Calculated properties

| formula | symmetry | method | remark | result |
|---|---|---|---|---|
| RbKSnSeS2 | No. 2 | r²SCAN+rVV10 | - | elastic stiffness C24 6.2 GPa; elastic stiffness C25 0.7 GPa; elastic stiffness C26 1.0 GPa; elastic stiffness C34 -1.1 GPa; elastic stiffness C35 1.1 GPa; elastic stiffness C36 0.7 GPa |
| CoCr3(PO4)6 | No. 1 | r²SCAN+U | - | ρ × λ (worst axis) 344 ×10⁻¹⁶ Ω m²; charge-current spin polarization Pj 100 % |
| ZrRu4Si2 | No. 62 | DFT (r2SCAN) | - | ⟨q_Bader⟩(Zr) 1.74 e; ⟨q_Bader⟩(Ru) -0.78 e; ⟨q_Bader⟩(Si) 0.70 e |
| SrRuAsF | P4/nmm | DFT (r2SCAN) | - | orbital-resolved DOS at EF for Sr 4d (eV⁻¹ per Sr atom) 0.057; orbital-resolved DOS at EF for Ru 4d (eV⁻¹ per Ru atom) 0.59; orbital-resolved DOS at EF for As 4s (eV⁻¹ per As atom) 0.002; orbital-resolved DOS at EF for As 4p (eV⁻¹ per As atom) 0.11; orbital-resolved DOS at EF for F 2p (eV⁻¹ per F atom) 0.002 |
| CaCu4As3 | No. 123 | DFT (r2SCAN) | - | imaginary part of the interband dielectric function at 3 eV 12; imaginary part of the interband dielectric function at 5 eV 7.7 |
| SrAgGe3 | No. 107 | DFT (r2SCAN) | metallic, and in good metals electrons carry most of the heat | electronic thermal conductivity κe at room temperature estimated using the Wiedemann-Franz law 24 W m⁻¹ K⁻¹; ratio of bulk to shear moduli (K/G) 2.75; compressional wave velocity 3.90 km s⁻¹; sound velocity vT (shear mode) 1.93 km s⁻¹; vm 2.17 km s⁻¹; θ_Debye 230 K; minimum lattice contribution to the thermal conductivity 0.55 W m⁻¹ K⁻¹ |
| CrWN2 | No. 38 | hybrid DFT (HSE06) | - | electron band mass 0.08 m_e |
| HgCoV2O7 | No. 5 | r²SCAN+U | - | DOS effective mass md* of the conduction band 1.4 m_e; Nc at room temperature 4.1e+19 cm⁻³; separation between the lowest conduction band and the next one of the same spin 0.23 eV; hole effective mass mh* 4.7 m_e; valence band DOS mass 3.8 m_e; effective density of states at the valence band edge at room temperature 1.9e+20 cm⁻³ |
| Sr2Eu2SbAsO | No. 107 | r²SCAN+rVV10 | - | orbital-resolved DOS at EF for Sr 4d (eV⁻¹ per Sr atom) 0.030; orbital-resolved DOS at EF for Eu 5d (eV⁻¹ per Eu atom) 0.035; orbital-resolved DOS at EF for Eu 4f (eV⁻¹ per Eu atom) 0.17; orbital-resolved DOS at EF for Sb 5s (eV⁻¹ per Sb atom) 0.001; orbital-resolved DOS at EF for Sb 5p (eV⁻¹ per Sb atom) 0.004; orbital-resolved DOS at EF for As 4s (eV⁻¹ per As atom) 0.00 |
| HfNb(PO4)3 | No. 161 | DFT (r2SCAN) | - | formation enthalpy -2.81 eV/atom |
| Zr2Mo3Ir | P63/mmc | DFT (r2SCAN) | - | formation enthalpy -0.36 eV/atom |
| CaTaRh | P4/nmm | DFT (r2SCAN) | metallic, and in good metals electrons carry most of the heat | ratio of bulk to shear moduli (K/G) 2.19; compressional wave velocity 4.02 km s⁻¹; sound velocity vT (shear mode) 2.14 km s⁻¹; vm 2.39 km s⁻¹; θ_Debye 249 K; minimum lattice contribution to the thermal conductivity 0.57 W m⁻¹ K⁻¹ |